r2SCAN meta-GGA gives Ta5Fe6Al (Immm) a DOS at EF of 0.62 per eV per atom.
r2SCAN meta-GGA predicts that SmRu₄B₄ (I4₁/acd) has an average volume per atom of 11.7 Å^3/atom.
r2SCAN meta-GGA gives NaCmTiO4 (P4/nmm) an electric field gradient Vzz at Na of -0.40 ×10²¹ V/m², an EFG asymmetry (Na) of 0.00, an abs(CQ) for Na of 1.00 MHz, a highest-frequency Na NQR line of 0.500 MHz, an electric field gradient Vzz at Ti of 2.34 ×10²¹ V/m² and an EFG asymmetry (Ti) of 0.00.
r²SCAN+rVV10 gives N₂H₃I₃ (P2₁/m) an avg. Bader charge (N) of -1.07 e, an avg. Bader charge (H) of 0.42 e and an avg. Bader charge (I) of 0.29 e.
r²SCAN+rVV10 gives BaLaS₂F (P4/nmm) an energy above the hull (EAH) of 115 meV atom⁻¹, a cohesive energy per atom of 5.66 eV per atom and a D_calc of 4.64 g cm⁻³.
r2SCAN meta-GGA predicts that Ce₂C₂Cl (C2/c) has an average volume of cerium atoms by Bader partitioning of 21.0 Å³, an average volume of carbon atoms by Bader partitioning of 14.0 Å³ and an average volume of chlorine atoms by Bader partitioning of 28.3 Å³.
r²SCAN+rVV10 predicts that RbMnTiSe₃ (P2₁/m) has a me* along a of 0.46 m₀, a conduction-band effective mass along b of 6.1 m₀ and an effective mass of electrons along the ab-plane normal of 28 m₀.
r²SCAN+U predicts that Ba₃NiTa₂O₉ (P-3m1) has a valence-band separation Ev1 − Ev2 within the VBM spin channel of 0.01 eV.
r2SCAN meta-GGA gives Y8CuAl2 (C2/m) a DOS at EF of 0.86 per eV per atom.
r2SCAN meta-GGA gives Zr₅Au₃B (P6₃/mcm) a free-carrier plasma frequency of 2.04 eV, a Fermi-surface rms average of vF of 1.89 ×10⁵ m/s, a ρ0λ product of 27.4 ×10⁻¹⁶ Ω m², a lowest free-carrier plasma energy of 1.29 eV, a largest principal plasma frequency of 3.02 eV and a product of resistivity and electron mean free path along the most favourable axis of 15.4 ×10⁻¹⁶ Ω m².
r2SCAN meta-GGA predicts that SrHf₄(PO₄)₆ (R-3) has a modulus of rigidity (G) of 48.7 GPa, a modulus of elasticity of 116 GPa, a ν of 0.20, a D_calc of 4.48 g cm⁻³, a bulk modulus of elasticity of 59.3 GPa and a universal anisotropy index A^U of 1.2.
r2SCAN meta-GGA predicts that Mg₂AgIn (P4/mmm) has a small-sphere absorption in water over the 400–700 nm range of 8.7 μm²/μm³ and a small-sphere absorption in water over the 700–1350 nm range of 2.3 μm²/μm³.
r2SCAN meta-GGA predicts that ScRuB₄ (Pbam) has an avg. Bader charge (Sc) of 1.72 e, an avg. Bader charge (Ru) of 0.01 e and an avg. Bader charge (B) of -0.43 e.
r2SCAN meta-GGA gives CaNb₃Se₆ (P6₃/mcm) a minimum niobium–selenium bond distance d_min of 2.60 Å and a minimum calcium–selenium bond distance d_min of 2.91 Å.
r2SCAN meta-GGA gives Ba₂InGa₄Sn₃ (P-4m2) an unscreened free-electron (Drude) plasma energy of 4.71 eV, a smallest eigenvalue of the unscreened plasma frequency tensor of 1.23 eV, a lowest plasmon energy of 11.47 eV, a solar-weighted absorptance of an optically thick sample of 37 %, a luminous transmittance of a 10 nm thick film of 15 % and a bandwidth of hyperbolic dispersion of 0.24 eV.
HSE06 hybrid DFT gives Na₂CaPaS₄ (P2/m) a computed minimum vertical gap between the valence and conduction bands of 2.07 eV.
r2SCAN meta-GGA predicts that BaMn₂Sn₂ (I4/mmm) has a Ba 5d PDOS at EF (states/eV/Ba atom) of 0.12, a Mn 3d PDOS at EF (states/eV/Mn atom) of 0.15, a Sn 5s PDOS at EF (states/eV/Sn atom) of 0.005 and a Sn 5p PDOS at EF (states/eV/Sn atom) of 0.11.
r2SCAN meta-GGA gives TiMnGe (P-62m) a ρλ product along the least favorable axis of 54.3 ×10⁻¹⁶ Ω m² and a transport spin polarization of 35 %.
r2SCAN meta-GGA predicts that La₆RhGe₂ (P-62m) has an avg. Bader charge (La) of 0.98 e, an avg. Bader charge (Rh) of -2.06 e and an avg. Bader charge (Ge) of -1.90 e.
r2SCAN meta-GGA gives Co₇Ge (Pmm2) a Js of 1.58 T and an electron spin polarisation at εF of -55 %.
r2SCAN meta-GGA gives V₂Fe₃Zn (P4/mmm) a mean-field transition temperature TMF of 1840 K, a paramagnetic Curie–Weiss temperature of -3480 K and a magnon bandwidth of 865 meV.
r2SCAN meta-GGA predicts that Rb4K3F8 (C2/m) has an avg. Bader charge (Rb) of 0.89 e, an avg. Bader charge (K) of 0.89 e and an avg. Bader charge (F) of -0.78 e.
r2SCAN meta-GGA predicts that Bi₂ZnRhO₆ (R3) has a Bi 6s PDOS at EF (states/eV/Bi atom) of 0.055, a Bi 6p PDOS at EF (states/eV/Bi atom) of 0.050, a Zn 3d PDOS at EF (states/eV/Zn atom) of 0.019, a Rh 4d PDOS at EF (states/eV/Rh atom) of 0.98 and an O 2p PDOS at EF (states/eV/O atom) of 0.18.
r2SCAN meta-GGA gives Y₃Sc₂S₇ (Cm) a ΔEf of -2.33 eV per atom.